First-principles data

orthorhombic GaLiMgP2 (Fdd2) / DFT-r2SCAN / net spin moment: 0.00 Bohr magnetons per atom
monoclinic Mn3O8P2 (P21/c), (10-4)-oriented surface / r²SCAN+U / surface energy γ: 0.60 J/m²
CaHf15O31 (P1) / DFT-r2SCAN / self-trapping energy E_ST for electrons: 1.05 eV / energy of the self-trapped electron level below the conduction band edge: 2.21 eV / depth of the small electron polaron state localised on hafnium: 2.21 eV
trigonal C3Nb4Pb2 (P-3m1), (0001)-oriented surface / r²SCAN+rVV10 / surface energy γ: 0.23 J/m²
tetragonal HgK2PbS4 (I-42m), compare: mixture / RPBE against the same mixture relaxed again / RPBE energy relative to the mixture of competing phases: 106 meV per atom
monoclinic Hf2O6Ti (Cc) / DFT-r2SCAN / average volume per atom: 10.9 Å3/atom
LiScRuTe (F-43m), (110) surface / DFT-r2SCAN / surface energy γ: 0.96 J/m²
tetragonal Ba2O3 (P4/nmm), (110)-oriented surface / DFT-r2SCAN / surface energy γ: 0.45 J/m²
trigonal CsMg4SbTe3 (P-3m1) / optB86b-vdW / computed VBM–CBM gap: 1.03 eV
HfSn2O4 (P42/mbc) / DFT-r2SCAN / average volume per atom: 17.2 Å3/atom
Fe3Co4Si (Im-3m) / DFT-r2SCAN / bulk modulus K: 210 GPa
monoclinic Be6Ge3N20Si7Zn4 (Pc) / DFT-HSE06 / net spin moment: 0.00 Bohr magnetons per atom